{"formula": "o-HfO2", "sg": "Pca21", "case": "F_{O}–H_{i} center, charge -1, spin 1/2, on the O site with 3 Hf at a mean 2.10 Å, about C1 symmetry, nucleus: O with 4 Hf at 2.10 to 2.24 Å, 3.93 Å from the atom with the most spin", "xc": "r2SCAN on HSE06 geometries", "remark": "this charge is never the stable one; the electron may be partly the host's own; in a test radical the isotropic part was over 25% off the all-electron value", "isotropic part of the ¹⁷O hyperfine tensor [MHz]": -15.2, "¹⁷O anisotropic hfi parameter (A∥ − a)/2 [MHz]": -3.85}